Simulation summary

| Formula | Case | Theory | Remark | Result |
|---|---|---|---|---|
| β-Si3N4(0001) (6.0 OH nm⁻², 6.0 NH nm⁻²) covered with 2.7 nm⁻² of adsorbed HF | surface unit cell of 1.50 nm² | r2SCAN+rVV10 | a rebuilt layer, which a real surface needn't reach; from a provisional projection; the starting surface has a lower form | mean ICOHP in the starting surface of the nitrogen–silicon back bonds that remain intact, surface N subsequently bonded to 1 added H -8.23 eV; avg. ICOHP (N–Si back bonds, intact), after modification, surface N bound to 1 added H -8.36 eV |
| N-adsorbed NiSi(010) (3.5 atoms/nm² on the bare surface, Pnma setting with b shortest) | surface unit cell of 1.13 nm² | r2SCAN+rVV10 | a rebuilt layer, which a real surface needn't reach; from a provisional projection; the starting surface has a lower form | mean ICOHP in the starting surface of the nickel–silicon back bonds that remain intact, surface Ni subsequently bonded to 1 added N -2.04 eV; avg. ICOHP (Ni–Si back bonds, intact), after modification, surface Ni bound to 1 added N -1.93 eV |